First-principles data

- BaLaFeO4 (barium lanthanum iron oxide) in I4mm, no. 107, (100) face, 9.4 Å thick film: PBEsol net magnetic moment μ 0.57 μB/atom
- beta-USi2 in P6/mmm, (11-20) surface, 10.0 Å film: LDA net magnetic moment μ 0.53 μB/atom
- Co3Pt2Al, (110) film, about 8 Å thick ({110} on the underlying tetragonal axes), with Cu for the outermost Al: PBEsol net magnetic moment μ 0.91 μB/atom
- Hf2Ti2VSe10 (hafnium titanium vanadium selenide) in C2/m, no. 12: HSE06+D3(BJ) net magnetic moment μ 0.10 μB/atom
- Ti-Co-Al compound Ti3Co5Al2 in P4/mmm, no. 123, (110) face, 4.1 Å thick film: r2SCAN+rVV10 (remark: doubtful) net magnetic moment μ 0.24 μB/atom
- Fe-Ni-Cu compound Fe2Ni3Cu in P4/mmm, no. 123: PBEsol net magnetic moment μ 1.10 μB/atom
- α″-Fe8N: r2SCAN+SOC net magnetic moment μ 2.28 μB/atom; vs experimental value: saturation moment per atom = 2.09 μB (α'')
- Cr-Ag compound CrAg8 in I4/mmm, no. 139, (001) face, 6.1 Å thick film: PBEsol net magnetic moment μ 0.49 μB/atom
- MnFe2F8 (manganese iron fluoride) in I-42m, no. 121, (101) face, 8.7 Å thick film: r2SCAN (remark: not the ground state) net magnetic moment μ 1.36 μB/atom
- VMoTaO6 (vanadium molybdenum tantalum oxide) in P-42_1m, no. 113, (100) face, 7.1 Å thick film: r2SCAN net magnetic moment μ 0.22 μB/atom
- KMnSbI6 in P312, no. 149: LDA net magnetic moment μ 0.56 μB/atom
- Co-Pt-Pd compound Co3PtPd2 in C2/m, no. 12, (100) face, 5.5 Å thick film: PBEsol net magnetic moment μ 1.12 μB/atom
- Co-Ag-Cu compound CoAg3Cu2 in C2/m, no. 12, (100) face, 8.2 Å thick film: PBEsol net magnetic moment μ 0.25 μB/atom
- TiCr2Te5S in Cm, no. 8: HSE06 net magnetic moment μ 0.60 μB/atom
- K2MnGeF6 in R-3, no. 148, (10-10) face, 3.5 Å thick film: HSE12 net magnetic moment μ 0.50 μB/atom
- VNbO4 (vanadium niobium oxide) in P-42_1m, no. 113, (100) face, 4.7 Å thick film: vdW-DF net magnetic moment μ 0.33 μB/atom